DFT results

Q: What does r2SCAN+rVV10 with HSE06 band edges give for substitutional C on the As site (CAs) in BaCaMgAsP (space group Cmc2_1, no. 36)?
A: The luminescence band width at 300 K for capture of a hole by the defect with charge -1 is 0.32 eV.

Task: estimate the r2SCAN with HSE06 band edges result for substitutional Cl on the O site (ClO) in scheelite-type calcium molybdate (remark: further charges may be stable).
Answer: luminescence band width at 300 K for capture of a hole by the defect with charge 0 0.62 eV

Task: estimate the r2SCAN+rVV10 with HSE06 band edges result for substitutional Nb on the Hf site (NbHf) in hafnium tetraiodide (HfI4) (space group C2/c, no. 15) (remark: further charges may be stable).
Answer: PL FWHM (300 K, electron capture, initial charge +1) 0.24 eV

Q: What does r2SCAN with HSE06 band edges give for Mg on Al's site in MgAl2S4 (space group Pnma) (site 4a at 0 0 0) (remark: further charges may be stable)?
A: The PL FWHM (300 K, electron capture, initial charge 0) is 0.46 eV.